{"formula": "Ta2WMoAl12", "sg": "Pmmm", "xc": "GGA-PBEsol", "formation energy [eV per atom]": -0.25}
{"formula": "Si5CGe4", "sg": "No. 160", "xc": "GGA-PBEsol", "formation energy [eV per atom]": 0.26}
{"formula": "Ta2AsP", "sg": "Imm2", "xc": "GGA-PBEsol", "formation energy [eV per atom]": -0.80}
{"formula": "HfSn", "sg": "R-3m", "xc": "PET-MAD-S 1.6 (machine-learned potential)", "formation energy [eV per atom]": -0.15}
{"formula": "Ba2ZnCdO2Se2", "sg": "No. 6", "xc": "MACE-MPA-0 (machine-learned potential)", "formation energy [eV per atom]": -1.64}
{"formula": "LaAlFe2O6", "sg": "No. 155", "xc": "r2SCAN meta-GGA", "remark": "doubtful: it includes the strain energy of another functional's geometry", "formation energy [eV per atom]": -2.33}
{"formula": "Fe3Co2Ni", "sg": "No. 123", "xc": "SevenNet-l3i5 (machine-learned potential)", "formation energy [eV per atom]": -0.12}
{"formula": "ZnMn2Se4", "sg": "No. 227", "xc": "vdW-DF", "remark": "doubtful: it includes the strain energy of another functional's geometry", "formation energy [eV per atom]": -0.45}
{"formula": "GeAs3", "sg": "Im-3m", "xc": "GGA-PBEsol", "formation energy [eV per atom]": 0.06}
{"formula": "β-Ga2Se3", "sg": "Cc", "experiment": "Ga2Se3 (cubic, F-43m): formation enthalpy = -408.8 kJ/mol (298 K)", "xc": "PET-MAD-S 1.6+D3(BJ) (machine-learned potential)", "formation energy [eV per atom]": -0.71}
{"formula": "orthorhombic BaCl2", "sg": "No. 62", "experiment": "formation enthalpy = -857.7 kJ/mol", "xc": "PBE+D3(BJ)", "formation energy [eV per atom]": -2.80}
{"formula": "GaPb2Sn2", "sg": "P2/c", "xc": "DFT-LDA", "remark": "doubtful: it includes the strain energy of another functional's geometry", "formation energy [eV per atom]": 0.04}
{"formula": "InAlSb2", "sg": "No. 122", "xc": "r2SCAN meta-GGA", "remark": "doubtful: it includes the strain energy of another functional's geometry", "formation energy [eV per atom]": -0.27}
{"formula": "ScAuGe", "sg": "No. 186", "xc": "GGA-PBEsol", "formation energy [eV per atom]": -0.81}
{"formula": "Na2GeS3", "sg": "Cmc21", "xc": "AM05", "remark": "doubtful: it includes the strain energy of another functional's geometry", "formation energy [eV per atom]": -0.78}
{"formula": "Sr4Sb4BiP3", "sg": "No. 107", "xc": "MACE-MPA-0 (machine-learned potential)", "formation energy [eV per atom]": -0.62}
{"formula": "InGa4", "sg": "No. 125", "xc": "GGA-PBEsol", "formation energy [eV per atom]": 0.04}
{"formula": "RuWO5", "sg": "No. 38", "xc": "GGA-PBEsol", "formation energy [eV per atom]": -1.65}
{"formula": "c-BN", "experiment": "formation enthalpy = -266.8 kJ/mol, or -1.383 eV/atom (cubic (c-BN), 298 K, fluorine combustion calorimetry)", "xc": "GGA-PBEsol", "formation energy [eV per atom]": -1.39}
{"formula": "BiSbSe2Te", "sg": "No. 160", "xc": "PBEsol+D3(BJ)", "formation energy [eV per atom]": -0.23}
{"formula": "Cs2SnI6 double perovskite", "xc": "revPBE", "formation energy [eV per atom]": -0.98}
{"formula": "ScInGa2O6", "sg": "No. 146", "xc": "GGA-PBEsol", "formation energy [eV per atom]": -2.37}
{"formula": "Ga4P2AsSb", "sg": "R3m", "xc": "r2SCAN meta-GGA", "remark": "doubtful: it includes the strain energy of another functional's geometry", "formation energy [eV per atom]": -0.37}
{"formula": "ScSi2NbTe8", "sg": "No. 8", "xc": "PET-OMAD-S (machine-learned potential)", "formation energy [eV per atom]": -0.37}